First-principles data

hexagonal YbTa₂B₆ (space group #191) by r2SCAN => plasma frequency 2.98 eV, √⟨v_F²⟩ 3.49 ×10⁵ m/s, product of resistivity and mean free path 22.7 ×10⁻¹⁶ Ω m², smallest intraband plasma frequency 2.45 eV, ωp,max 3.21 eV, ρλ product along the best axis 20.3 ×10⁻¹⁶ Ω m²